Crystal & Symmetry & Case & Functional & Density of states within about 0.4 eV of the Fermi level [states/eV per atom] \\
\hline
cobalt nickel silicide CoNiSi$_4$ & #166 & neutral nickel-site vacancy, supercell of 24 atoms & DFT (LDA) & 0.269 \\